First-principles data

## α-quartz SiO2(10-10) with 7.6 vicinal silanols per nm², recoil ejection of OH from the surface, kick along the outward normal to the group OH as a whole, which has 1 O-Si bond to the surface and whose O lies 0.01 Å below the highest atom, 1.31 nm² cell at 0 K
r²SCAN results
length of its O-Si bond to the surface (before the kick): 1.62 Å
O-H bond length within the group (before the kick): 0.98 Å
total Bader charge of the group (before the kick): -0.80 e
Bader charge of the kicked O (before the kick): -1.51 e
mean Bader charge of the Si bonded to it (before the kick): 3.22 e

## amorphous Si2N2O with 1.7 NH2, 3.4 OH and 3.4 NH per nm², recoil ejection of OH from the surface, kick along the outward normal to the group OH as a whole, which has 1 O-Si bond to the surface and whose O lies 1.02 Å below the highest atom, 1.18 nm² cell at 0 K
r²SCAN results
remark: a learned potential made the glass
length of its O-Si bond to the surface (before the kick): 1.62 Å
O-H bond length within the group (before the kick): 0.98 Å
total Bader charge of the group (before the kick): -0.82 e
Bader charge of the kicked O (before the kick): -1.49 e
mean Bader charge of the Si bonded to it (before the kick): 3.14 e